According to r2SCAN, the Σ17 (334)[1-10] symmetric tilt grain boundary in CsCl-type IrAl (remark: not checked against measurements) has a GB energy of 1.595 J m-2 and an interfacial excess volume per unit area of 0.48 angstrom.
At the RPBE level, the Σ19 (331)[1-10] symmetric tilt grain boundary in rock-salt HfN (remark: not checked against measurements) shows a GB energy of 1.679 J m-2.
According to PBEsol, the Σ25 (534)[11-2] symmetric tilt grain boundary in CsCl-type NiAl (remark: not checked against measurements) has a GB energy of 1.086 J m-2.
According to PBEsol, the asymmetric 21.8° tilt grain boundary about [0001], (5 -8 3 0)/(1 -1 0 0) in hcp Ru (remark: not checked against measurements) has a GB energy of 2.18 J m-2.
At the PBEsol level, the bcc Mo Σ3[1-10](77-2)/(1 1 10) ATGB (remark: the same calculation in r2SCAN missed its lab check) shows a GB energy of 1.499 J m-2.
At the r2SCAN level, the (310) twin boundary in monoclinic HfO2 (remark: not checked against measurements; a lower structure may exist) shows a GB energy of 1.722 J m-2 and a grain boundary excess volume per unit area of 0.41 angstrom.
According to RPBE, the symmetric Σ9 [1-10] tilt grain boundary with (114) boundary plane in fcc Cu (remark: the same calculation in r2SCAN missed its lab check; a lower structure may exist; may depend on the cell's size) has a GB energy of 0.540 J m-2.
At the r2SCAN level, the fcc Ir bicrystal boundary of Σ3 asymmetric tilt type, (33-1)∥(1 1 13), tilt axis [1-10] (remark: this method missed its lab check) shows a GB energy of 1.327 J m-2 and an interfacial excess volume per unit area of 0.20 angstrom.
According to r2SCAN, the Σ77 (645)[11-2] symmetric tilt grain boundary in diamond-cubic Si (remark: not checked against measurements; may depend on the cell's size) has a GB energy of 0.838 J m-2 and a grain boundary excess volume per unit area of 0.11 angstrom.
According to PBEsol, the asymmetric 93° (-1 -1 0)/(1 4 -3) bicrystal boundary in TiSi (FeB prototype) (remark: not checked against measurements; a lower structure may exist) has a GB energy of 1.48 J m-2.
According to PBEsol, the Σ65 (740)[001] symmetric tilt grain boundary in fcc Al (remark: the same calculation in r2SCAN missed its lab check) has a GB energy of 0.569 J m-2.
At the r2SCAN level, the Σ11 (332)[1-10] symmetric tilt grain boundary in CsCl-type RhAl (remark: not checked against measurements) shows a GB energy of 1.526 J m-2 and an interfacial excess volume per unit area of 0.34 angstrom.